DFT results

RPBE//rev-vdW-DF2 gives (CH₃)₃CNH₂* → (CH₃)₃CNH* + H* on Mo(110) precovered with 5.3 Br/nm² (1.12 nm² surface supercell) (remark: the layer rearranges into a higher form than its reference, and a lower one may exist) a ΔETS relative to the clean surface (gas-phase reference for both) of 1.02 eV.
r2SCAN+rVV10//rev-vdW-DF2 gives the surface reaction CH₃OH* → CH₃O* + H* over Ru(10-15) at a chd coverage of 1.2 per nm² (1.69 nm² cell, chd: 1,3-cyclohexadiene) (remark: the same calculation in rev-vdW-DF2 missed its lab check on clean surfaces' barriers; the clean surface's cell may differ in width) a ΔETS relative to the clean surface (gas-phase reference for both) of 0.38 eV.
RPBE//rev-vdW-DF2 predicts that the reaction CH3OH* → CH3O* + H* on Rh(211) precovered with 1.7 hfac per nm² (1.78 nm² cell, hfac: hexafluoroacetylacetonate) (remark: the layer has a lower arrangement that the search missed; the search may have missed a lower arrangement of the layer; the clean surface's cell may differ in width) has a ΔETS relative to the clean surface (gas-phase reference for both) of 0.05 eV.
RPBE//rev-vdW-DF2 gives the reaction Pt(CH2CHCH2)2* → Pt(CH2CHCH2)* + CH2CHCH2* on Si-terminated PtSi(011) (axes b < a < c) precovered with 15.8 Si per nm² (1.58 nm² surface supercell) (remark: the barrier may be far too high, as the path may not begin at the reactant's lowest pose; the surface itself rearranges; the search may have missed a lower arrangement of the layer; it binds differently on the clean surface) a ΔETS relative to the clean surface (gas-phase reference for both) of 1.28 eV.
optB88-vdW//rev-vdW-DF2 gives CH₃CH₂OH* dissociation to CH₃CHOH* and H* on Ir(111) with 1.9 preadsorbed methylcyclopentadienyl groups per nm² (1.61 nm² surface supercell) (remark: the same calculation in rev-vdW-DF2 missed its lab check on clean surfaces' barriers; it binds differently on the clean surface; the clean surface's cell may differ in width) a ΔETS relative to the clean surface (gas-phase reference for both) of 0.08 eV.
rev-vdW-DF2 gives the reaction Si2H6* → 2 SiH3* on Si-terminated MnP-type RhSi(011) (axes b < a < c) precovered with 12.6 Si per nm² (1.58 nm² cell) (remark: this method missed its lab check on clean surfaces' barriers; the search may have missed a lower arrangement of the layer; the clean surface was searched harder than the layer; it binds differently on the clean surface; the clean surface's value is doubtful) a ΔETS relative to the clean surface (gas-phase reference for both) of 0.58 eV.
rev-vdW-DF2 gives the reaction WOCl4* → WOCl3* + Cl* on Si-terminated tetragonal WSi2(112) precovered with 6.4 Cl per nm² (1.24 nm² cell) (remark: this method missed its lab check on clean surfaces' barriers; the layer has a lower arrangement that the search missed; the surface itself rearranges; may include a further rebuilding of the surface; the clean surface was searched harder than the layer; only an estimate, as no saddle converged; it binds differently on the clean surface; the clean surface's value is doubtful) a ΔETS relative to the clean surface (gas-phase reference for both) of 2.16 eV.
optB88-vdW//rev-vdW-DF2 predicts that CoH(PF₃)₄* → Co(PF₃)₄* + H* on Cl-precovered Co/Si-terminated CoSi(100) (6.4 Cl/nm²) (1.56 nm² surface supercell) (remark: the same calculation in rev-vdW-DF2 missed its lab check on clean surfaces' barriers; the clean surface's value is doubtful) has a ΔETS relative to the clean surface (gas-phase reference for both) of 1.01 eV.
rev-vdW-DF2 predicts that the reaction Cu(dmap)2* → Cu(dmap)* + dmap* on Al-terminated θ-CuAl2(001) precovered with 5.5 C2H5 per nm² (1.83 nm² cell, dmap: 1-dimethylamino-2-propoxide) (remark: this method missed its lab check on clean surfaces' barriers; the surface itself rearranges; the layer rearranges into a higher form than its reference, and a lower one may exist; the clean surface was searched harder than the layer; the clean surface's value is doubtful) has a ΔETS relative to the clean surface (gas-phase reference for both) of 4.22 eV.
r2SCAN+rVV10//rev-vdW-DF2 gives the reaction Co(tmeda)Cl2* → Co(tmeda)Cl* + Cl* on Si-terminated CoSi2(111) precovered with 2.7 N(CH3)2 per nm² (1.49 nm² cell, tmeda: tetramethylethylenediamine) (remark: the same calculation in rev-vdW-DF2 missed its lab check on clean surfaces' barriers; the clean surface was searched harder than the layer; only an estimate, as no saddle converged; it binds differently on the clean surface) a ΔETS relative to the clean surface (gas-phase reference for both) of 0.85 eV.
rev-vdW-DF2 gives the reaction Mo((CH3)3CN)2(N(CH3)2)2* → Mo(CH3C(CH2)(CH3)N)((CH3)3CN)(N(CH3)2)2* + H* on Si-terminated tetragonal MoSi2(112) precovered with 4.8 CH3 per nm² (1.65 nm² surface supercell) (remark: this method missed its lab check on clean surfaces' barriers; the surface itself rearranges; the layer rearranges into a higher form than its reference, and a lower one may exist; it binds differently on the clean surface) a ΔETS relative to the clean surface (gas-phase reference for both) of 3.18 eV.
optB88-vdW//rev-vdW-DF2 gives the reaction Ni(Me-amd)2* → Ni(Me-amd)* + Me-amd* on Al/Ni-terminated NiAl(110) precovered with 1.8 CH3CH(CH2)CH3 per nm² (1.64 nm² cell, Me-amd: N,N'-dimethylacetamidinate) (remark: the same calculation in rev-vdW-DF2 missed its lab check on clean surfaces' barriers; it binds differently on the clean surface) a ΔETS relative to the clean surface (gas-phase reference for both) of 0.15 eV.
r2SCAN+rVV10//rev-vdW-DF2 gives the reaction AlCl3* → AlCl2* + Cl* on Al-terminated RuAl(100) precovered with 1.9 dmbd per nm² (1.61 nm² cell, dmbd: 2,3-dimethylbutadiene) (remark: the same calculation in rev-vdW-DF2 missed its lab check on clean surfaces' barriers; the saddle has no imaginary mode on a rigid slab; the layer rearranges into a higher form than its reference, and a lower one may exist; the clean surface's cell may differ in width; the clean surface's value is doubtful) a ΔETS relative to the clean surface (gas-phase reference for both) of 0.50 eV.
optB88-vdW//rev-vdW-DF2 predicts that the fragmentation of surface-bound AlH(CH₃)₂ into surface-bound AlH(CH₃) and CH₃ on Al₃Sc(111) with Al/Sc termination and a pre-existing Sc adlayer of 10.3 atoms nm⁻² (1.16 nm² surface supercell) (remark: the same calculation in rev-vdW-DF2 missed its lab check on clean surfaces' barriers; the program warned about an electronic state; the clean surface's value is doubtful; further bonds break past the saddle) has a ΔETS relative to the clean surface (gas-phase reference for both) of -1.32 eV.
rev-vdW-DF2 predicts that the reaction Si2H6* → SiH3SiH2* + H* on Si-terminated IrSi(011) (axes b < a < c) precovered with 4.4 PF3 per nm² (1.57 nm² surface supercell) (remark: this method missed its lab check on clean surfaces' barriers; the saddle has no imaginary mode on a rigid slab; it binds differently on the clean surface) has a ΔETS relative to the clean surface (gas-phase reference for both) of 0.03 eV.
RPBE//rev-vdW-DF2 predicts that the reaction SiCl₄* → SiCl₃* + Cl* on Si-terminated Mo₃Si(110) precovered with 3.0 CO per nm² (1.35 nm² surface supercell) (remark: DFT didn't follow the whole path; the clean surface's value is doubtful) has a ΔETS relative to the clean surface (gas-phase reference for both) of 0.08 eV.